First-principles data

crystal  symmetry  functional  bulk modulus B$_{0}$ [GPa]
MgCdHgZnS$_{4}$  I$\bar{4}$, No. 82  DFT-r2SCAN  64
Hf$_{4}$SnS$_{3}$Se$_{7}$  P3m1, No. 156  rVV10  36
BaSrFe$_{2}$Rh$_{2}$P$_{4}$  C222, No. 21  DFT-r2SCAN  99
intermetallic Ir$_{3}$Ni  P4/mmm, No. 123  DFT-PBEsol  342
intermetallic CoNi$_{3}$  P4/mmm, No. 123  PET-OMat-S (machine-learned potential)  197
Mg6Rh2Pd  P-3m1  PET-OMAD-S (machine-learned potential)  77
palladium platinum germanide PdPt$_{5}$Ge$_{3}$  Amm2, No. 38  PET-OMat-S (machine-learned potential)  171
ZrFe4SiGe  Cmmm  DFT-PBEsol  209